Computed values

formula & space group & case & functional & remark & isotropic ³³S hyperfine constant [MHz] & dipolar part T of the ³³S hyperfine tensor (A∥ = A_iso + 2T) [MHz] \\
\hline
low quartz (SiO2) & - & S-F pair (S_O–F_i), charge 0, spin 1/2, about C1 symmetry, nucleus: S with 1 Si at 2.09 Å, part of the defect and with the most spin & r²SCAN on HSE06 geometries & the isotropic part lacks core polarization & 45.4 & 81.2 \\
B4 ZnO & - & N-S pair (NO–SO), charge +2, spin 1/2, about C1 symmetry, nucleus: S with 1 N at 1.67 Å and 3 Zn at 2.33 to 2.38 Å, part of the defect, 1.67 Å from the atom with the most spin & DD-PBE0 on HSE06 geometries & the isotropic part lacks core polarization & 5.33 & 36.5 \\
monoclinic HfO2 & - & S-H pair (S_O–H_i), charge 0, spin 1/2, on the O site with 3 Hf at a mean 2.08 Å, about C1 symmetry, nucleus: S with 1 H at 1.84 Å and 3 Hf at 2.39 to 2.57 Å, part of the defect, 1.84 Å from the atom with the most spin & HSE06 hybrid DFT & this charge is never the stable one; the isotropic part lacks core polarization & 20.0 & 33.1 \\
diamond cubic Si & Fd-3m & N on Si's site next to S on Si's site, charge 0, spin 1/2, about C3v symmetry, nucleus: S with 3 Si at 2.31 Å, part of the defect, 2.31 Å from the atom with the most spin & r²SCAN on HSE06 geometries & the cell is far too small for this state; sensitive to the k-mesh; the isotropic part lacks core polarization & 129 & 1.44 \\